DFT results

Within r2SCAN, an In atom (bonded to 5 O and 1 H; to 5 O without the defect; 2.24 Å from the defect) at an O vacancy holding one H (charge +1; as H on metal; the missing O was bonded to 2 In, 1 Ga and 1 Zn; nearest metals Ga at 1.8 Å, Zn at 2.1 Å, In at 2.2 Å, In at 2.5 Å and In at 3.4 Å) in non-crystalline In–Ga–Zn oxide with [In]:[Ga]:[Zn] = 3:2:1 (remark: such values missed their lab check, which had only other elements; a learned potential made the glass) is found to have a C_Q(¹¹⁵In) of -231 MHz and an asymmetry η_Q of the quadrupole coupling tensor of 0.58.
An In atom (bonded to 6 O at 2.09 to 2.32 Å) in amorphous In-Zn oxide (In:Zn = 1:2) (defect-free, quenched sample 5) was studied in HSE06 on r²SCAN geometries (remark: such values missed their lab check, which had only other elements; a learned potential made the glass), where its C_Q(¹¹⁵In) equals -237 MHz.